First-principles data

Q: What does r²SCAN give for an O atom (bonded to 3 In and 1 Zn; 2.92 Å from the defect) at an O vacancy (charge 0; the missing O was bonded to 2 In and 2 Zn; nearest metals In at 1.4 Å, Zn at 2.0 Å, Zn at 2.0 Å, Zn at 3.3 Å and Ga at 3.3 Å) in amorphous InGaZnO4 (cooled at 270 K/ps) (remark: not checked against measurements; a learned potential made the glass; the structure isn't a minimum in HSE06; includes a lasting rearrangement of the glass; with the core hole its sign may differ)?
A: The initial-state O 1s binding-energy shift (relative to its element's mean in the defect-free film) is -0.14 eV and the initial-state O 1s binding-energy shift (relative to the same atom without the defect) is -0.08 eV.